Calculated properties

compound, case, theory, result
reaction cyclo[CH2CH2CHCHCH]* → CpH* + H* on Si-terminated TiSi(210) (axes b < c < a), -, rev-vdW-DF2, C-H distance in the transition state (breaking bond) 1.71 Å; magnitude of the transition state's imaginary frequency (rigid slab) 923 cm-1; net Bader charge on the adsorbate in the transition state -1.23 e; zero-point correction to the forward barrier -0.19 eV
the reaction CH3C(CH2)O* → CH3C(CH)O* + H* on Mo(110), -, rev-vdW-DF2, C-H distance in the transition state (breaking bond) 1.56 Å; magnitude of the transition state's imaginary frequency (rigid slab) 1052 cm-1; net Bader charge on the adsorbate in the transition state -1.18 e; zero-point correction to the forward barrier -0.13 eV
the reaction chd* → cyclo[CH2CHCHCHCHCH]* + H* on Ir(111), "chd: 1,3-cyclohexadiene", rev-vdW-DF2, C-H distance in the transition state (breaking bond) 1.48 Å; magnitude of the transition state's imaginary frequency (rigid slab) 749 cm-1; net Bader charge on the adsorbate in the transition state -0.06 e; zero-point correction to the forward barrier -0.11 eV
elementary step CHCOH* + * → CCOH* + H* on Cu(111), -, rev-vdW-DF2, C-H distance in the transition state (breaking bond) 1.70 Å; magnitude of the transition state's imaginary frequency (rigid slab) 1058 cm-1; net Bader charge on the adsorbate in the transition state -0.70 e; zero-point correction to the forward barrier -0.18 eV
the reaction Rh(C2H4)2(Cp)* → Rh(cyclo[CCHCHCHCH])(C2H4)2* + H* on Rh(111) precovered with 10.2 O per nm², 1.57 nm² cell, rev-vdW-DF2, C-H distance in the transition state (breaking bond) 1.71 Å; magnitude of the transition state's imaginary frequency (rigid slab) 799 cm-1; net Bader charge on the adsorbate in the transition state 0.46 e; zero-point correction to the forward barrier -0.21 eV
reaction chd* → cyclo[CH2CHCHCHCHCH]* + H* on Ru(0001) precovered with 1.9 (EtCp) per nm², "1.59 nm² cell, chd: 1,3-cyclohexadiene", rev-vdW-DF2, C-H distance in the transition state (breaking bond) 1.34 Å; magnitude of the transition state's imaginary frequency (rigid slab) 266 cm-1; net Bader charge on the adsorbate in the transition state -0.47 e; zero-point correction to the forward barrier -0.11 eV
reaction CH₃CH(C)NCHC* + O* → CH₃C(C)NCHC* + OH* on the Ni(111) surface, -, rev-vdW-DF2, C-H distance in the transition state (breaking bond) 1.36 Å; H-O distance in the transition state (forming bond) 1.31 Å; magnitude of the transition state's imaginary frequency (rigid slab) 1438 cm-1; net Bader charge on the adsorbate in the transition state -1.42 e; zero-point correction to the forward barrier -0.17 eV
Ir(CH₂CHCH₂)(ads) → Ir(CH₂CHCH)(ads) + H(ads) on IrAl(110) with mixed Al/Ir termination, -, rev-vdW-DF2, C-H distance in the transition state (breaking bond) 1.61 Å; magnitude of the transition state's imaginary frequency (rigid slab) 698 cm-1; net Bader charge on the adsorbate in the transition state -0.90 e; zero-point correction to the forward barrier -0.15 eV